* Ga-Zn-O in the amorphous phase (Ga:Zn at. ratio 5:1), O atom (bonded to 3 Ga at 1.82 to 1.99 Å), defect-free, quenched sample 8: HSE06 on r2SCAN geometries (remark: such values missed their lab check; a learned potential made the glass) ¹⁷O quadrupole coupling constant (C_Q) 6.15 MHz
* rhombohedral lanthanum aluminate in R-3c, Cr(Al) defect, in its lowest form at each charge: DFT (r2SCAN) (remark: rough, as the host's stress is far from linear; the supercell may bias an open shell's anisotropy; not checked against measurements) gradient of formation energy against tensile biaxial strain, (001) plane, charge +2, p-type limit (E_F at VBM) -31 meV/%, strain sensitivity of the defect formation energy under [100] uniaxial tensile stress, signed minimum over orientations (q = +2, Fermi level at VBM) -23 meV/%, maximum strain derivative of the defect formation energy over orientations, uniaxial tension along [100], charge state +2, Fermi level at the VBM 2 meV/%
* In2O3(111) (bixbyite, hydroxylated, bridging OH: 3.4 nm⁻²), N atom (in C4H13N2OSn; bonded to 2 C and Sn; accepting an H bond from O) of the adsorbed product of the step O-Sn(NMe2)3* + H2O → O-Sn(NMe2)2(OH)* + HNMe2 (earlier: Sn(NMe2)4 binds at O-H and loses NMe2 as HNMe2), coverage 0.56 per nm²: PBEsol ΔSCF on r2SCAN+rVV10 geometries (remark: not checked against measurements; the product may have lower forms) N 1s CLS w.r.t. N coordinated to 2 C and 1 Sn in a free Sn(NMe2)4 molecule -0.67 eV
* aluminum nitride, O(N)–S(N), charge +1, spin 1/2, about C1 symmetry, nucleus: S with 4 Al at 2.21 to 2.28 Å, part of the defect, 2.28 Å from the atom with the most spin: DD-PBE0 on HSE06 geometries (remark: this charge is never the stable one; the isotropic part lacks core polarization) isotropic component of the sulfur-33 hyperfine interaction -0.79 MHz, dipolar part T of the ³³S hyperfine tensor (A∥ = A_iso + 2T) 0.04 MHz
* O-precovered Ru(0001) (0.25 ML, hcp sites, 2×2), S atom (bonded to O and 2 Cl) of intact adsorbed SOCl2, coverage 0.99 per nm²: r2SCAN ΔSCF on r2SCAN+rVV10 geometries (remark: at best metastable, as a reacted form is lower) S 2p3/2 core-level binding energy (CLBE, Fermi-level reference, aligned to one measured peak) 165.72 eV
* short-circuited TiN(111)/HfO2(001)/TiN(111) capacitor with a polar Pca2_1 film and Ti-terminated electrodes, 8 cation planes thick, rock-salt TiN strained to fit the film, abrupt single-domain model, polarization counted from cubic fluorite, with 1/2 O removed and 1/2 N added for each outermost cation at its top interface, polarized toward the top interface, at the interface that the polarization points away from: r2SCAN+rVV10 (remark: not checked against measurements) areal density of O(film)–Ti(electrode) contacts 22.9 per nm², shortest distance from a film oxygen atom to an electrode titanium atom 2.06 Å, mean separation of film O and electrode Ti atoms in contact across the interface 2.16 Å, areal density of Hf(film)–Ti(electrode) contacts 28.0 per nm², shortest distance from a film hafnium atom to an electrode titanium atom 2.90 Å, mean separation of film Hf and electrode Ti atoms in contact across the interface 3.44 Å
* polar Pca2₁ phase of Hf0.5Zr0.5O2 with 6.25 cat.% Sn, (111) film at +2% biaxial strain, one quasi-random Hf15Zr15Sn2O64 cell, single domain, axis 1 the long one and 3 along the polarization as counted from fluorite: DFT (LDA) (remark: not checked against measurements) stiffness coefficient C44 85 GPa, stiffness coefficient C55 71 GPa, stiffness coefficient C66 117 GPa
* magnesium oxide, Al(Mg)–B(Mg), charge +1, spin 1/2, about Cs symmetry, nucleus: O with 1 Al at 1.91 Å and 4 Mg at 1.99 to 2.17 Å, 2.76 Å from the atom with the most spin, mean of 2 alike: r2SCAN on HSE06 geometries net unpaired spin inside the atomic Voronoi polyhedron 0.040 electrons